Computed values

α-cristobalite SiO2(101) with 4.9 F per nm², etch step (*O)SiF3 + Cl(g) → *O• + SiClF3(g) (Cl• breaking the last Si-O back bond, from the Si side; once the site has reacted with 2 HF), 1.63 nm² cell / RPBE//r2SCAN+rVV10 (remark: not checked against measurements; without the halogen atom's spin-orbit coupling) / adsorption energy before reaction (negative if bound): 0.25 eV / reaction energy (from the separated reactants to the separated products): 0.56 eV / reaction energy (from the separated reactants to the adsorbed products, before desorption): 0.70 eV
Br-terminated Si(100)-(2×1) (one Br per dimer atom), etch step (*Si)2(*SiBr)SiBr + H2O(g) → (*Si)2(*SiBr)Si(OH) + HBr(g) (H2O replacing Br), A_cell = 1.18 nm² / HSE06-D3(BJ)//r2SCAN+rVV10 with a CCSD(T) cluster correction (remark: not checked against measurements) / adsorption energy before reaction (negative if bound): -0.23 eV / reaction energy (from the separated reactants to the separated products): 0.20 eV / reaction energy (from the separated reactants to the adsorbed products, before desorption): -0.08 eV / desorption energy of the gaseous product: 0.29 eV
Cl-terminated Ge(100)-(2×1) (one Cl per dimer atom), etch step (*Ge)2(*GeCl)GeCl + H2O(g) → (*Ge)2GeCl(OH) + *GeHCl (H2O breaking the Ge-Ge dimer bond), A_cell = 1.28 nm² / r2SCAN+rVV10 (remark: not checked against measurements) / adsorption energy before reaction (negative if bound): -0.59 eV